Simulation summary

- ZrSi2 in Cmcm, C49 structure, axes c < a < b, in tension along [010], other stresses relaxed: r²SCAN shortest interatomic distance d(Zr–Si) at the highest stress for pairs that were neighbours before straining 2.83 Å, largest separation of initially neighbouring zirconium and silicon atoms at the highest stress reached 3.42 Å, shortest Si–Si bond length at peak stress among bonds present in the unstrained crystal 2.38 Å, max. Si-Si interatomic distance at max. stress (zero-strain neighbor list) 2.50 Å